DFT results

a-InGaZnO4 (cooling rate 270 K/ps), O atom (of a hydroxyl; neighbours Zn at 2.04 Å (which has 5 O), In at 2.22 Å (6 O); H at 0.972 Å; 0.97 Å from the defect) at interstitial H (charge +1; as a hydroxyl; nearest metals Zn at 2.5 Å, Ga at 2.6 Å, In at 2.6 Å, Zn at 2.9 Å and In at 3.1 Å) by r²SCAN with a full core hole (remark: such values missed their lab check; a learned potential made the glass) => shift of the onset of the O K-edge absorption (relative to the same atom without the defect) 1.22 eV, shift of the centroid of the O K-edge absorption (relative to the same atom without the defect) 0.87 eV
amorphous In-Ga-Zn oxide (In:Ga:Zn = 2:1:3), O atom (of a hydroxyl; neighbours Zn at 2.01 Å (which has 5 O), Zn at 2.01 Å (4 O), Zn at 2.02 Å (4 O); H at 0.971 Å; 0.97 Å from the defect) at interstitial H (charge +1; as a hydroxyl; nearest metals Zn at 2.2 Å, Zn at 2.4 Å, Zn at 2.4 Å, Zn at 2.5 Å and Zn at 3.2 Å) by LAK with a full core hole on r²SCAN geometries (remark: such values missed their lab check; a learned potential made the glass; includes a lasting rearrangement of the glass) => shift of the onset of the O K-edge absorption (relative to the same atom without the defect) 1.67 eV, shift of the centroid of the O K-edge absorption (relative to the same atom without the defect) 0.84 eV
amorphous mixed oxide of indium, gallium and zinc in the atomic proportions 4:2:3, O atom (neighbours Zn at 1.92 Å (which has 3 O), Ga at 2.10 Å (5 O), In at 2.10 Å (5 O), In at 2.58 Å (6 O); 3.3 Å from the defect) at an O vacancy (charge 0; the missing O was bonded to 1 In, 1 Ga and 1 Zn; nearest metals Ga at 1.5 Å, In at 1.7 Å, Zn at 2.3 Å, In at 3.2 Å and Zn at 3.4 Å) by LAK with a full core hole on r²SCAN geometries (remark: such values missed their lab check; a learned potential made the glass) => shift of the onset of the O K-edge absorption (relative to the same atom without the defect) 0.03 eV, shift of the centroid of the O K-edge absorption (relative to the same atom without the defect) -0.34 eV
amorphous mixed oxide of indium, gallium and zinc in the atomic proportions 2:3:1, O atom (neighbours Ga at 2.02 Å (which has 5 O), In at 2.11 Å (4 O), In at 2.14 Å (5 O); 2.54 Å from the defect) at an O vacancy (charge 0; the missing O was bonded to 2 In and 2 Ga; nearest metals Ga at 1.6 Å, In at 2.0 Å, In at 2.2 Å, Ga at 2.2 Å and Zn at 3.5 Å) by r²SCAN with a full core hole (remark: such values missed their lab check; a learned potential made the glass) => shift of the onset of the O K-edge absorption (relative to the same atom without the defect) -0.22 eV, shift of the centroid of the O K-edge absorption (relative to the same atom without the defect) -0.01 eV
amorphous In-Ga mixed oxide with a molar In-to-Ga ratio of 1:5, O atom (neighbours Ga at 1.88 Å (which has 4 O), Ga at 1.89 Å (4 O), Ga at 1.98 Å (4 O); 2.21 Å from the defect) at an O vacancy (charge +2; the missing O was bonded to 1 In and 2 Ga; nearest metals Ga at 2.1 Å, Ga at 2.4 Å, In at 2.5 Å, Ga at 3.6 Å and Ga at 3.6 Å) by LAK with a full core hole on r²SCAN geometries (remark: such values missed their lab check; a learned potential made the glass; includes a lasting rearrangement of the glass) => shift of the onset of the O K-edge absorption (relative to the same atom without the defect) 0.82 eV, shift of the centroid of the O K-edge absorption (relative to the same atom without the defect) -0.14 eV
amorphous Ga-Zn mixed oxide with a molar Ga-to-Zn ratio of 1:2, O atom (of a hydroxyl; neighbours Zn at 2.04 Å (which has 4 O), Zn at 2.05 Å (4 O), Zn at 2.12 Å (4 O); H at 0.979 Å; 0.98 Å from the defect) at interstitial H (charge +1; as a hydroxyl; nearest metals Zn at 2.3 Å, Zn at 2.4 Å, Ga at 2.5 Å, Zn at 2.5 Å and Zn at 2.5 Å) by r²SCAN with a full core hole (remark: such values missed their lab check; a learned potential made the glass) => shift of the onset of the O K-edge absorption (relative to the same atom without the defect) 2.23 eV, shift of the centroid of the O K-edge absorption (relative to the same atom without the defect) 0.72 eV
amorphous In-Ga-Zn oxide (In:Ga:Zn = 1:4:1), O atom (neighbours Ga at 1.84 Å (which has 4 O), Ga at 1.95 Å (5 O), Ga at 2.06 Å (5 O); 3.13 Å from the defect) at an O vacancy (charge 0; the missing O was bonded to 1 In, 1 Ga and 1 Zn; nearest metals Ga at 1.5 Å, In at 1.6 Å, Zn at 2.2 Å, Ga at 3.3 Å and Ga at 3.6 Å) by r²SCAN with a full core hole (remark: such values missed their lab check; a learned potential made the glass) => shift of the onset of the O K-edge absorption (relative to the same atom without the defect) 0.12 eV, shift of the centroid of the O K-edge absorption (relative to the same atom without the defect) 0.10 eV
amorphous In-Zn mixed oxide with a molar In-to-Zn ratio of 2:1, O atom (neighbours Zn at 1.97 Å (which has 4 O), In at 2.15 Å (4 O), In at 2.22 Å (6 O), In at 2.34 Å (6 O); 2.69 Å from the defect) at an O vacancy (charge +2; the missing O was bonded to 3 In; nearest metals In at 2.0 Å, In at 2.5 Å, In at 3.4 Å, In at 3.5 Å and In at 3.7 Å) by r²SCAN with a full core hole (remark: such values missed their lab check; a learned potential made the glass) => shift of the onset of the O K-edge absorption (relative to the same atom without the defect) -0.68 eV, shift of the centroid of the O K-edge absorption (relative to the same atom without the defect) -0.01 eV
amorphous mixed oxide of indium, gallium and zinc in the atomic proportions 3:1:1, O atom (of a hydroxyl; neighbours Zn at 2.02 Å (which has 4 O), In at 2.19 Å (6 O), In at 2.35 Å (6 O); H at 0.990 Å; 0.99 Å from the defect) at interstitial H (charge +1; as a hydroxyl; nearest metals Zn at 2.3 Å, In at 2.6 Å, In at 2.6 Å, In at 2.6 Å and In at 3.0 Å) by r²SCAN with half a core hole (remark: such values missed their lab check; a learned potential made the glass; the structure isn't a minimum in HSE06; includes a lasting rearrangement of the glass) => shift of the onset of the O K-edge absorption (relative to the same atom without the defect) 2.19 eV, shift of the centroid of the O K-edge absorption (relative to the same atom without the defect) 1.66 eV
amorphous Ga-Zn mixed oxide with a molar Ga-to-Zn ratio of 1:1, O atom (of a hydroxyl; neighbours Zn at 1.95 Å (which has 4 O), Zn at 1.95 Å (4 O), Zn at 2.35 Å (4 O); H at 0.970 Å; 0.97 Å from the defect) at interstitial H (charge +1; as a hydroxyl; nearest metals Zn at 2.3 Å, Zn at 2.4 Å, Zn at 2.5 Å, Zn at 2.8 Å and Zn at 3.2 Å) by LAK with a full core hole on r²SCAN geometries (remark: such values missed their lab check; a learned potential made the glass) => shift of the onset of the O K-edge absorption (relative to the same atom without the defect) 1.92 eV, shift of the centroid of the O K-edge absorption (relative to the same atom without the defect) 0.73 eV
amorphous In-Ga mixed oxide with a molar In-to-Ga ratio of 3:1, O atom (neighbours Ga at 1.86 Å (which has 4 O), In at 2.05 Å (4 O), In at 2.37 Å (6 O); 2.42 Å from the defect) at an O vacancy (charge 0; the missing O was bonded to 2 In and 1 Ga; nearest metals In at 1.6 Å, Ga at 1.6 Å, In at 2.3 Å, In at 3.2 Å and Ga at 3.5 Å) by LAK with a full core hole on r²SCAN geometries (remark: such values missed their lab check; a learned potential made the glass) => shift of the onset of the O K-edge absorption (relative to the same atom without the defect) -0.64 eV, shift of the centroid of the O K-edge absorption (relative to the same atom without the defect) -0.05 eV